DFT results

With PBE+D3(BJ), we obtain for ordered Sn₀.₅Ge₀.₂₅Si₀.₂₅ [P-4m2] (+1% biaxial strain in (001), no Poisson relaxation) a frequency of the lowest Γ-point optical mode (negative values denote imaginary frequencies) of 54.86 cm-1.